With r2SCAN, we obtain for a neutral Pt vacancy (V_{Pt}) (site 3 of 4) in Ga₂Pt₉Fe (P4/mmm) (48-atom cell) (remark: not the ground state) an electronic density of states near the Fermi level (within about 0.4 eV) of 0.603 states/eV per atom, a spin polarization near the Fermi level of 3.29 %, a total magnetic moment per cell of 19.98 Bohr magnetons and a largest local magnetic moment (spin contribution) of 3.635 Bohr magnetons.